r2SCAN gives Au on Si's site in α-quartz SiO2 (P3221) (charge -3, atom: Si with 4 O at 1.60 to 1.66 Å and 1 Au at 2.55 Å, 2.6 Å from the defect) a ground-state q_Bader(Si) of 3.17 e and a Δq_Bader(Si) relative to the pristine bulk of -0.06 e.

r2SCAN on r2SCAN+rVV10 geometries gives a surface Si atom (bonded to 3 Si, and to Hf of the adsorbate; 0.1 Å above the adsorbate-free surface's top heavy atom) beside the adsorbed product of the step Si-H* + HfCl4 → Si-HfCl3* + HCl on hydrogen-terminated silicon (111) with one hydrogen atom on each outermost silicon atom (adsorption density 0.87 nm⁻²) (remark: the product may have lower forms) a Bader atomic charge q(Si) in the electronic ground state of -0.24 e and a Bader charge on Si in the core-hole state, including the charge of the hole of -1.49 e.